{"formula": "an O vacancy with added OH near the interface of SiO2 on Si(001) (model 2)", "case": "0.8 Å into the Si from interface 1", "xc": "HSE06", "remark": "one site in one model; a metastable level; a lower structure may be missing; this method missed its lab check", "defect level (0/-1) above EV of silicon [eV]": 0.98}